{"compound": "Zr₃PbC", "space_group": "Cmcm", "method": "LDA", "density of states within about 0.2 eV of the Fermi energy [states/eV per atom]": 0.505}
{"compound": "SrP", "space_group": "C2/m", "method": "MS-PBEl", "remark": "doubtful: it includes the strain energy of another functional's geometry", "ΔEf [eV/atom]": -0.9}
{"compound": "Nb₂Te₉", "space_group": "C2/c", "method": "r²SCAN+D3(BJ)", "ΔEf [eV/atom]": -0.3}
{"compound": "Ti2Co3Al", "space_group": "P4/mmm", "system": "-0.75% biaxial strain in the (001) plane", "method": "r²SCAN", "density of states within about 0.2 eV of the Fermi energy [states/eV per atom]": 0.380, "DOS spin polarization near EF [%]": 76.61, "largest on-site spin moment [μ_B]": 1.264}
{"compound": "AlBN₂", "space_group": "P-4m2", "system": "(110) biaxial strain, ε = +3%", "method": "GLLB-SC", "me* [m0]": 0.45}
{"compound": "Ti₃Co₂NiSi₃", "space_group": "P3m1", "method": "r²SCAN", "density of states within about 0.2 eV of the Fermi energy [states/eV per atom]": 0.591}
{"compound": "La₂Cu₆Ga", "space_group": "P-3m1", "method": "MS-PBEl", "computed band gap [eV]": 0.0}
{"compound": "Cr₃Hf₂Ta₃C₈", "space_group": "P2/m", "system": "uniaxial ε_[001] = +4.5%, ε⊥ = 0", "method": "HSE06", "density of states within about 0.4 eV of the Fermi energy [states/eV per atom]": 0.180, "DOS spin polarization near EF [%]": 32.18, "largest on-site spin moment [μ_B]": 2.521}
{"compound": "C3Cl3N3", "space_group": "C2/c", "system": "at 4 GPa", "method": "HSE06+D3", "computed minimum vertical band gap [eV]": 5.083, "directional harmonic mean hole mass ⟨1/mh*⟩⁻¹ [m0]": 1.515}
{"compound": "Ti₄SnSe₁₀", "space_group": "P-3m1", "method": "LDA", "remark": "doubtful: it includes the strain energy of another functional's geometry", "ΔEf [eV/atom]": -1.0}
{"compound": "C₃H₂₀N₄Te₁₀", "space_group": "Fmm2", "method": "rVV10", "me* [m0]": 0.91}
{"compound": "Pb₂Sn₂ZnS₅", "space_group": "R3m", "method": "MACE-MPA-0 (machine-learned potential)", "remark": "doubtful: it relaxed to a cell whose proportions differ from the given one's by over 8%; without LO-TO splitting", "maximum zone-center phonon frequency (no LO-TO splitting) [cm-1]": 256}